Calculated properties

Within one-shot HSE06 on r²SCAN+rVV10 orbitals and geometries, a freestanding ZrO2 membrane with (110) faces and 6 cation layers, derived from the tetragonal P42/nmc polymorph (indexing cell 3.6 × 3.6 × 5.2 Å, biaxial strain: +1.5%, adsorbates: none, symmetry: constrained) (remark: not checked against measurements; keeps its phase only while its symmetry is held; the k-mesh can miss a band edge) is found to have an IP (average of both sides) of 7.97 eV, an E_vac − E_CBM averaged over both faces of 3.32 eV and a calculated electronic band gap (counting any surface states) of 4.7 eV.
Within rev-vdW-DF2, Co(Me-amd) adsorbed on Co/Si-terminated CoSi(100) (Me-amd: N,N'-dimethylacetamidinate) (remark: this method missed its lab check) is found to have an E_form using solid Co and CH4, NH3 and H2 gases as references of 3.18 eV.
Within r²SCAN+rVV10, the reaction BuPO3H2 → O2P(OH)Bu* + H* (by O-H scission; BuPO3H2 = butylphosphonic acid) on a-Ta2O5 (4.7 OH/nm²) (1.27 nm² periodic slab model) (remark: one patch of a glass that a learned potential made; the slab has a lower form) is found to have an atoms-in-molecules (AIM) charge of the reacting Ta atom at the transition state of 3.07 e and an atoms-in-molecules (AIM) charge of the reacting H atom at the transition state of 0.66 e.
Within r²SCAN+rVV10, the ligand transfer O* + CF4 → O-CF3* + F*, which hands F to a top Mo atom (originally bonded to 6 O) on MoO3(010) (α phase, bare surface) (in-plane supercell area: 1.29 nm2) (remark: the slab may be too thin) is found to have a difference in zero-point energy between the transition state and the adsorbed state (TS minus adsorbed) of -0.02 eV, a difference in zero-point vibrational energy between the transition state and the separated reactants of -0.01 eV, a zero-point energy change upon adsorption prior to reaction of 0.02 eV and a ΔZPE of reaction (separated reactants → product) of 0.03 eV.